Computed values

Al substituting for Ru at the Σ3 (111)[1-10] symmetric tilt grain boundary in CsCl-type RuAl, substituting for Ru 1.9 Å from the boundary plane, one antisite atom per 0.62 nm² by DFT-r2SCAN (remark: not checked against measurements; the antisite atom relaxes over 1 Å off that site) -> solute segregation energy, referenced to a substitutional site in bulk RuAl (negative values favour segregation) 0.01 eV